unsaturated bond on a Si atom bonded to three O atoms, close to the interface of SiO₂ on Si₀.₅Ge₀.₅(001) strained to match Si, 3.6 Å into the amorphous SiO2 from interface 2, total charge 0, reaction: Si-H + H2O → Si-OH + H2 / HSE06 (remark: one path at one site in one model; an end point may not be fully relaxed; the products have a lower arrangement; not checked against measurements) / energy of the reaction end point, taking the isolated charge-neutral passivated site plus H₂O(g) as zero: -0.50 eV
As DB [one Al, one Ga, one In back-bonded] near the Al₂O₃/As-terminated In₀.₅Ga₀.₅As(001) interface, 1.1 Å into the In0.5Ga0.5As from interface 1, the upper As-terminated (001) face of In0.5Ga0.5As against Al2O3, total charge 0, reaction: As-H + H2O → As-OH + H2 / HISS (remark: one path at one site in one model; an end point may not be fully relaxed; may include a change elsewhere in the stack; the path dips below its end; not checked against measurements) / energy of the reaction end point, taking the isolated charge-neutral passivated site plus H₂O(g) as zero: 1.47 eV